First-principles data

formula  symmetry  system  functional  density of states within about 0.2 eV of the Fermi energy [states/eV per atom]  elastic strain energy [meV per atom]  mean in-plane normal stress in the tension-positive convention [GPa]
orthorhombic Ti$_2$NbVSi$_4$  Pmmm  +1.5% isotropic strain within the (001) plane  PBEsol  0.578  3.379  2.572